Simulation summary

r²SCAN run on Ni2Al3 intermetallic [#164], B interstitial migration, equilibrium site B in place of an ejected Ni, saddle of highest energy on the (001) in-plane path, B with 3 nearest Ni and 3 nearest Al, host Al moved off lattice sites finished: lower vibrational energy ħω of B perpendicular to the migration path (host atoms fixed) = 43 meV, energy ħω of the higher of the two B modes transverse to the diffusion path (frozen lattice) = 69 meV